1T-HfTe₂ [P-3m1, #164], Al incorporated on the Hf sublattice (AlHf), substitution level 1/9 by OFR2 -> density of states within about 0.4 eV of the Fermi level 0.224 states/eV per atom